* TiPtZn2 [F-43m]: r²SCAN total magnetic moment per atom 0.0 μ_B/atom
* tantalum oxyphosphate [P-4m2]: r²SCAN computed bandgap 3.8 eV
* YMgPd2 [Fm-3m]: GGA-PBEsol square-wire resistivity ρ (w = 8 nm, T = 300 K) 22.1 uOhm cm
* Ca2Hg [Pnma]: r2SCAN+rVV10 volume per atom 31 Å³ per atom
* BaCaGe [P4/nmm]: HSE06 computed smallest direct gap 0.42 eV
* La2NF [R-3m]: r2SCAN+rVV10 total magnetic moment per atom 0.0 μ_B/atom
* InHI2 [Immm]: DD-RSH-CAM with spin-orbit coupling computed bandgap 2.0 eV
* Cs2AgSnBr4Cl2 [I4/mmm]: r²SCAN total magnetic moment per atom 0.0 μ_B/atom
* Li2CdF4 [C2/m]: rev-vdW-DF2 total magnetic moment per atom 0.0 μ_B/atom
* Er4Al2O9 [P21/c]: HSE06 (remark: 4f levels left out) computed bandgap 5.9 eV
* tungsten dioxydiiodide [Imm2]: r2SCAN+D4 principal EFG component Vzz at I 32.87 10²¹ V/m², asymmetry parameter of the electric field gradient at the iodine site 0.21, highest ¹²⁷I NQR frequency 162.6 MHz
* Zn3WN4 [Pmn21]: TASK excess of the minimum direct energy gap over Eg (DFT, TASK functional) 0.21 eV
* Sr2HfS4 [I4/mmm]: r2SCAN+rVV10 formation energy per atom -2.1 eV/atom
* zirconium nitride iodide [Ama2]: r2SCAN+rVV10 ρ_calc 5.08 g/cm^3, energy above the convex hull of competing phases 9 meV/atom, E_coh 5.73 eV/atom [experiment: ZrNI (FeOCl type, Pmmn): density 5.31 g/cm³ (X-ray density, X-ray powder diffraction)]
* LaCd2I7 [C2/m]: HSE06+D3 volume per atom 36 Å³ per atom
* CaMg2In [Fm-3m]: PET-OMat, harmonic, on a structure that the potential relaxed and DFT didn't wavenumber of the lowest-lying q = 0 optical phonon computed with an ML potential (negative for an unstable mode) 108 1/cm, highest zone-centre mode wavenumber from an ML force field neglecting LO/TO splitting 226 1/cm, minimum phonon frequency over cell-doubling q-points with a machine-learned interatomic potential (negative values denote imaginary frequencies) 25 1/cm, most negative phonon frequency (MLIP, 0 if no imaginary modes) 0 1/cm, upper limit of the phonon spectrum predicted by an ML potential 231 1/cm, average phonon frequency from a machine-learning interatomic potential 138 1/cm